Simulation summary

4H-SiC [P63mc], Mn on Si's site, 4H polytype, charge 0, spin 3/2, on the hexagonal site of Si, about C3v symmetry by PBEsol on HSE06 geometries (remark: may be spin-contaminated) -> net spin magnetization summed over all C sites 0.00 electrons, net spin magnetization summed over all Mn sites 2.75 electrons, net spin magnetization summed over all Si sites 0.26 electrons
baddeleyite-type HfO$_{2}$, C–C complex (C$_{\mathrm{O}}$–C$_{\mathrm{O}}$), charge -1, spin 1/2, on the O site with 4 Hf at a mean 2.20 Å and the O site with 3 Hf at a mean 2.08 Å, about C1 symmetry by PBEsol on HSE06 geometries -> net spin magnetization summed over all C sites 0.56 electrons, net spin magnetization summed over all Hf sites 0.26 electrons, net spin magnetization summed over all O sites 0.18 electrons
quartz (SiO$_{2}$) [P3$_{2}$21], Ge–C complex (Ge$_{\mathrm{Si}}$–C$_{\mathrm{Si}}$), charge +1, spin 1/2, about C1 symmetry by HSE06 hybrid DFT -> net spin magnetization summed over all C sites 0.00 electrons, net spin magnetization summed over all Ge sites 0.00 electrons, net spin magnetization summed over all O sites 1.00 electrons, net spin magnetization summed over all Si sites 0.00 electrons
Si, C–Ge complex (C$_{\mathrm{i}}$–Ge$_{\mathrm{Si}}$), charge -1, spin 1/2, about Cs symmetry by PBEsol on HSE06 geometries -> net spin magnetization summed over all C sites 0.01 electrons, net spin magnetization summed over all Ge sites 0.00 electrons, net spin magnetization summed over all Si sites 0.99 electrons
beta-Si3N4 [P63/m], C on Si's site next to O on N's site, charge -2, spin 1/2, on the N site with 3 Si at a mean 1.74 Å, about C1 symmetry by r2SCAN on HSE06 geometries -> net spin magnetization summed over all C sites 0.70 electrons, net spin magnetization summed over all N sites 0.18 electrons, net spin magnetization summed over all O sites 0.03 electrons, net spin magnetization summed over all Si sites 0.09 electrons
diamond (C), vacancy–O complex (Va$_{\mathrm{C}}$–O$_{\mathrm{C}}$), charge 0, spin 1, about C3v symmetry by PBEsol on HSE06 geometries -> net spin magnetization summed over all C sites 1.99 electrons, net spin magnetization summed over all O sites 0.01 electrons